First-principles data

When a surface O atom (bonded to H and 2 Hf, and to Sn of the adsorbate; 0.1 Å above the adsorbate-free surface's top heavy atom) beside the adsorbed product of the step O-H* + Sn(NMe2)4 → O-Sn(NMe2)3* + HNMe2 on OH-terminated m-HfO2(001) (7.6 bridging OH nm⁻²) (coverage = 0.95/nm2) is calculated with r2SCAN ΔSCF on r2SCAN+rVV10 geometries (remark: its lab check passed, but had no case like this; the product may have lower forms), the O 1s XPS peak position on a binding-energy scale zeroed at the adsorbate-free surface's vacuum level and calibrated with one measured line is 537.14 eV, the ΔE_B(O 1s) relative to the substrate line is 1.84 eV, the initial-state O 1s chemical shift referenced to the substrate signal is 1.00 eV and the O 1s XPS shift due to final-state effects, measured from the substrate's own peak is 0.84 eV.
When one Fe atom on free-standing graphene with a divacancy whose 4 rim atoms each carry one H is calculated with RPBE on r2SCAN+rVV10 geometries (remark: not checked against measurements), the penetration barrier through the sheet from the landing site is 0.48 eV and the ΔE‡ for passage through the sheet from the most stable site is 0.62 eV.
We ran a collision-limit estimate on r2SCAN-D4//PBE0-D3(BJ) on the gas-phase reaction Fe(CO)4(PF3) → Fe(CO)4 + PF3 (remark: not checked against measurements; a ground state's spin is unsure) and found that its log10 of the upper-bound first-order rate constant (s⁻¹) in the high-pressure limit at 200 °C is 1.0, its log10 of the upper-bound first-order rate constant (s⁻¹) in the high-pressure limit at 300 °C is 4.2 and its log10 of the upper-bound first-order rate constant (s⁻¹) in the high-pressure limit at 400 °C is 6.5.
When the reaction Al(CH3)(Cp)* → Al(CH3)* + (Cp)* on Al-terminated Al3Ti(110) is calculated with optB88-vdW//rev-vdW-DF2 (remark: the same calculation in rev-vdW-DF2 missed its lab check), the reaction barrier measured from the adsorbed reactant is 0.24 eV.
When the reaction CO* → C* + O* on Rh(111) precovered with 4.0 CHC per nm² (surface cell area 1.01 nm²) is calculated with harmonic transition-state theory on r2SCAN+rVV10//rev-vdW-DF2 (remark: the same calculation in rev-vdW-DF2 missed its lab check on clean surfaces' barriers; the barrier may be too high, as the path starts above the reactants' lowest state; the surface itself rearranges; the layer rearranges into a higher form than its reference, and a lower one may exist; the slab's lower magnetic state isn't used), the decadic logarithm of the reactive sticking coefficient at 300 °C in the absence of blocking by the layer is -14.9.
We ran DFT-r2SCAN on the Be(Al) defect in α-aluminum(III) oxide (most favourable atomic arrangement for each defect charge) (remark: not checked against measurements) and found that its Ω_rel at q = 0 is 0.1 Å^3.
When the reaction Mo(CO)6 → Mo(CO)5* + CO at a full inhibitor layer of benzotriazole (bound by benzotriazole + OH* → C6H4N3* + H2O; 2.1 per nm²), less one molecule per cell, on amorphous SiO2 surface with an OH density of 4.1 nm⁻² (1.45 nm² supercell) is calculated with rev-vdW-DF2//r2SCAN+rVV10 (remark: not checked against measurements; one patch of a glass that a learned potential made; the reference layer relaxed to a lower form; the slab has a lower form), the apparent barrier (transition state vs. separated reactants) is 0.83 eV, the activation barrier from the adsorbed state is 1.32 eV, the transition-state energy difference between the inhibited and uninhibited surfaces (inhibited − uninhibited, each at its best site) is 0.31 eV, the reaction energy before product desorption, relative to the separated reactants is 0.26 eV and the energy of the separated products relative to the separated reactants is 0.52 eV.
We ran DFT-r2SCAN on wurtzite AlN co-doped with Ca (8.33% of cation sites) and Zr (8.33% of cation sites) (film orientation (0001), -1% biaxial strain, Al40Ca4Zr4N48 simulation cell, one quasi-random structure) (remark: the same calculation in r2SCAN+rVV10 missed its lab check) and found that its optical dielectric constant normal to the c-axis is 4.65 and its high-frequency dielectric constant parallel to the c axis is 4.88.